| Formula | Space group | Case | Functional | Computed VBM–CBM gap [eV] |
|---|---|---|---|---|
| Ba₇Mn₂O₉ | P1̄, triclinic | - | r²SCAN+U | 2.34 |
| CsBiTeO₆ | P312, trigonal | - | HSE06 hybrid DFT | 3.02 |
| Cs₂AuAlAs₂ | Ibam, orthorhombic | - | HSE06 hybrid DFT | 1.61 |
| Ca3InAs3 | Pnma | start: r²SCAN | GW (G0W0@r²SCAN) | 1.62 |
| SrLaScO₄ | C2/m, monoclinic | - | r2SCAN meta-GGA | 4.44 |
| HfTa₃Os₈Al₄ | Pm3̄m, cubic | nonmagnetic calculation | r2SCAN meta-GGA | 0.00 |
| Cs4BaU3O12 | I-4m2 | - | r2SCAN meta-GGA | 1.99 |
| RbCu₂P | R3̄m, rhombohedral | - | HSE06 hybrid DFT | 2.37 |